DFT results

[r²SCAN] 4H-silicon carbide [P63mc, no. 186], point defect Si_i, 4H polytype, charge +4, atom: C with 5 Si at 1.83 to 2.02 Å, 1.8 Å from the defect: ground-state partial charge on carbon from Bader analysis = -2.87 e, shift in the QTAIM atomic charge of C from its value in the defect-free crystal = -0.14 e
[r²SCAN on r²SCAN+rVV10 geometries] Ru(0001)-(2×2) with 0.25 ML of O in hcp sites, C atom (bonded to 2 H and 2 C) of intact adsorbed (2,4-dimethylpentadienyl)(ethylcyclopentadienyl)ruthenium, surface coverage 0.99 nm⁻² (remark: the hole is probably overscreened in this small cell): final-state Bader charge of C, including the core-hole charge = -1.11 e, adsorbate's uptake of Bader electrons in response to core ionisation (overstates the charge transfer) = 0.45
[r²SCAN on r²SCAN+rVV10 geometries] Mo(110) (clean surface), C atom (in C6H16NSi; bonded to H, N and 2 C; one of 2 alike) of reacted SiH3(NiPr2) (split into C6H16NSi (on Mo) and H (on Mo)), surface coverage 0.89 nm⁻² (remark: other products may be lower; the hole is probably overscreened in this small cell; a charge-transfer final state, so the main line may lie higher): final-state Bader charge of C, including the core-hole charge = -0.69 e, adsorbate's uptake of Bader electrons in response to core ionisation (overstates the charge transfer) = 0.52
[r²SCAN on r²SCAN+rVV10 geometries] amorphous Al2O3 with 7.2 OH per nm², C atom (bonded to H and 2 C; one of 5 alike) of intact adsorbed benzaldehyde, coverage 0.90 per nm² (remark: one small patch, and a learned potential made the glass; the surface is metastable, as it has a lower form): initial-state Bader charge of C (no core hole) = -0.02 e, max–min spread in initial-state C 1s chemical shifts among like atoms = 0.42 eV
[r²SCAN on r²SCAN+rVV10 geometries] bare Si(100), with buckled dimers (p(2×2)), C atom (bonded to 2 H, N and C; one of 2 alike) of intact adsorbed SiH3(NEt2), coverage 0.85 per nm² (remark: at best metastable, as a reacted form is lower): initial-state Bader charge of C (no core hole) = 0.25 e, final-state Bader charge of C, including the core-hole charge = -0.77 e, adsorbate's uptake of Bader electrons in response to core ionisation (overstates the charge transfer) = 0.25, max–min spread in initial-state C 1s chemical shifts among like atoms = 0.09 eV
[r²SCAN on r²SCAN+rVV10 geometries] Rh(111) (clean surface), C atom (in C4H9S; bonded to 3 H and C) of reacted BuSH (split into C4H9S (on Rh) and H (on Rh)), surface coverage 1.01 nm⁻² (remark: other products may be lower): initial-state Bader charge of C (no core hole) = 0.02 e, final-state Bader charge of C, including the core-hole charge = -1.12 e, adsorbate's uptake of Bader electrons in response to core ionisation (overstates the charge transfer) = 0.37
[r²SCAN on r²SCAN+rVV10 geometries] (2×2)-O_fcc/Ir(111) at θ_O = 0.25, C atom (in C4H12NSi; bonded to 3 H and Si; one of 2 alike) of reacted SiMe3(NMe2) (split into C4H12NSi (on Ir and O) and CH3 (on O)), surface coverage 0.98 nm⁻² (remark: other products may be lower; the hole is probably overscreened in this small cell): final-state Bader charge of C, including the core-hole charge = -1.44 e, adsorbate's uptake of Bader electrons in response to core ionisation (overstates the charge transfer) = 0.34
[r²SCAN on r²SCAN+rVV10 geometries] gaseous (2,4-dimethylpentadienyl)(ethylcyclopentadienyl)ruthenium (Ru(EtCp)(dmpd)), C atom (bonded to 2 H and 2 C), isolated molecule: initial-state Bader charge of C (no core hole) = 0.06 e, final-state Bader charge of C, including the core-hole charge = -1.10 e
[r²SCAN on r²SCAN+rVV10 geometries] gaseous bis(tert-butylimido)bis(dimethylamido)molybdenum (Mo(NtBu)2(NMe2)2), C atom (bonded to N and 3 C; one of 2 alike), isolated, in vacuum: initial-state Bader charge of C (no core hole) = 0.46 e, final-state Bader charge of C, including the core-hole charge = -0.65 e
[r²SCAN on r²SCAN+rVV10 geometries] (101) face of alpha-cristobalite SiO2 carrying 4.9 hydroxyls per square nanometre as single silanols, C atom (in C6H18N3Sn; bonded to 3 H and N; one of 6 alike) of the adsorbed product of the step O-H* + Sn(NMe2)4 → O-Sn(NMe2)3* + HNMe2, surface coverage 0.61 nm⁻² (remark: the product may have lower forms): initial-state Bader charge of C (no core hole) = 0.33 e, final-state Bader charge of C, including the core-hole charge = -0.77 e, adsorbate's uptake of Bader electrons in response to core ionisation (overstates the charge transfer) = 0.08, max–min spread in initial-state C 1s chemical shifts among like atoms = 0.44 eV
[r²SCAN on r²SCAN+rVV10 geometries] hydroxylated monoclinic HfO2(-111), with 2.3 terminal OH and 2.3 bridging OH per nm², C atom (bonded to 2 C and N) of intact adsorbed aniline, coverage 0.76 per nm²: initial-state Bader charge of C (no core hole) = 0.29 e, final-state Bader charge of C, including the core-hole charge = -0.86 e, adsorbate's uptake of Bader electrons in response to core ionisation (overstates the charge transfer) = 0.11
[r²SCAN on r²SCAN+rVV10 geometries] NH2- and NH-covered beta-phase Si3N4(0001) (6.0 and 6.0 per nm², respectively), C atom (in C7H9Ru; bonded to H, 2 C and Ru; one of 4 alike) of the adsorbed product of the step N-H* + Ru(EtCp)2 → N-Ru(EtCp)* + EtCpH, surface coverage 0.67 nm⁻² (remark: the product may have lower forms): initial-state Bader charge of C (no core hole) = -0.15 e, final-state Bader charge of C, including the core-hole charge = -1.22 e, adsorbate's uptake of Bader electrons in response to core ionisation (overstates the charge transfer) = 0.30, max–min spread in initial-state C 1s chemical shifts among like atoms = 0.22 eV
[r²SCAN on r²SCAN+rVV10 geometries] gaseous tris(acetylacetonato)cobalt (Co(acac)3), C atom (bonded to 3 H and C; one of 6 alike), isolated, in vacuum: initial-state Bader charge of C (no core hole) = 0.01 e, final-state Bader charge of C, including the core-hole charge = -1.11 e
[r²SCAN on r²SCAN+rVV10 geometries] Co(0001) (clean surface), C atom (in C4H4S; bonded to H and C, and to 3 Co of the surface) of reacted thiophene (rearranged), surface coverage 1.19 nm⁻² (remark: other products may be lower): initial-state Bader charge of C (no core hole) = -0.44 e, final-state Bader charge of C, including the core-hole charge = -1.22 e, adsorbate's uptake of Bader electrons in response to core ionisation (overstates the charge transfer) = 0.99
[r²SCAN on r²SCAN+rVV10 geometries] Cu(111) (clean surface), C atom (in C4H13AlN; bonded to 3 H and C) of reacted AlH3(NEtMe2) (split into C4H13AlN (on Cu) and H (on Cu)), surface coverage 1.14 nm⁻² (remark: other products may be lower): initial-state Bader charge of C (no core hole) = 0.01 e
[r²SCAN on r²SCAN+rVV10 geometries] ZnO(0001) (wurtzite, hydroxylated, 5.6 bridging OH/nm²), C atom (in C3H9Si; bonded to 3 H and Si; one of 3 alike) of reacted SiMe3Cl (split into C3H9Si (on O) and Cl (on Zn)), surface coverage 0.92 nm⁻² (remark: the slab has an unscreened polarization field; other products may be lower): initial-state Bader charge of C (no core hole) = -0.68 e, final-state Bader charge of C, including the core-hole charge = -1.37 e, adsorbate's uptake of Bader electrons in response to core ionisation (overstates the charge transfer) = 0.11, max–min spread in initial-state C 1s chemical shifts among like atoms = 0.29 eV
[r²SCAN on r²SCAN+rVV10 geometries] gaseous 1-dimethylamino-2-methyl-2-propanol (Hdmamp), C atom (bonded to O and 3 C), isolated, in vacuum: initial-state Bader charge of C (no core hole) = 0.57 e, final-state Bader charge of C, including the core-hole charge = -0.56 e
[r²SCAN on r²SCAN+rVV10 geometries] W(110) (clean surface), C atom (bonded to H and 2 N) of intact adsorbed 1,2,4-triazole, surface coverage 0.88 nm⁻²: initial-state Bader charge of C (no core hole) = 0.77 e, final-state Bader charge of C, including the core-hole charge = -0.45 e, adsorbate's uptake of Bader electrons in response to core ionisation (overstates the charge transfer) = 0.88
[r²SCAN on r²SCAN+rVV10 geometries] clean amorphous InGaZnO4 surface, C atom (in CH3; bonded to 3 H, and to 2 Zn of the surface) of the adsorbed product of the step AlMe2* → AlMe* + Me* (earlier: AlMe3 monomer dissociates at its bond to Me), surface coverage 0.86 nm⁻² (remark: one small patch, and a learned potential made the glass; the product may have lower forms): initial-state Bader charge of C (no core hole) = -0.56 e, final-state Bader charge of C, including the core-hole charge = -1.26 e, adsorbate's uptake of Bader electrons in response to core ionisation (overstates the charge transfer) = 0.37
[r²SCAN on r²SCAN+rVV10 geometries] bare NiSi(010), in the setting Pnma, whose b is the shortest axis, C atom (bonded to N and 2 C) of intact adsorbed aniline, coverage 0.89 per nm² (remark: the thin slab distorts; the surface is metastable, as it has a lower form): initial-state Bader charge of C (no core hole) = 0.49 e, final-state Bader charge of C, including the core-hole charge = -0.72 e, adsorbate's uptake of Bader electrons in response to core ionisation (overstates the charge transfer) = 1.01
[r²SCAN on r²SCAN+rVV10 geometries] bare RuAl(110), C atom (bonded to 3 H and Si; one of 3 alike) of intact adsorbed SiMe3(NMe2), coverage 1.00 per nm² (remark: the hole is probably overscreened in this small cell; a charge-transfer final state, so the main line may lie higher): final-state Bader charge of C, including the core-hole charge = -1.41 e, adsorbate's uptake of Bader electrons in response to core ionisation (overstates the charge transfer) = 0.56
[r²SCAN on r²SCAN+rVV10 geometries] TiN(111) with a mixed O/OH termination (O:OH = 2:1) filling all sites of the next N layer, C atom (bonded to 3 H and Al; one of 2 alike) of intact adsorbed AlMe2Cl, surface coverage 1.08 nm⁻² (remark: an idealized termination; the hole is probably overscreened in this small cell): final-state Bader charge of C, including the core-hole charge = -1.36 e, adsorbate's uptake of Bader electrons in response to core ionisation (overstates the charge transfer) = 0.20
[r²SCAN on r²SCAN+rVV10 geometries] Pd(111) (clean surface), C atom (in C2H6N; bonded to 3 H and N; one of 2 alike) of the adsorbed product of the step SiMe3(NMe2) → SiMe3* + NMe2*, surface coverage 0.95 nm⁻² (remark: the product may have lower forms): initial-state Bader charge of C (no core hole) = 0.35 e, final-state Bader charge of C, including the core-hole charge = -0.75 e, adsorbate's uptake of Bader electrons in response to core ionisation (overstates the charge transfer) = 0.60
[r²SCAN on r²SCAN+rVV10 geometries] clean (001) face of TiSi2 in the C54 structure, C atom (bonded to H, 2 C and Mg, and to Ti of the surface) of intact adsorbed MgCp2, surface coverage 0.64 nm⁻² (remark: the thin slab distorts; the surface is metastable, as it has a lower form; partly dissociated, with a bond stretched by over 18%): initial-state Bader charge of C (no core hole) = -0.34 e, final-state Bader charge of C, including the core-hole charge = -1.35 e, adsorbate's uptake of Bader electrons in response to core ionisation (overstates the charge transfer) = 0.45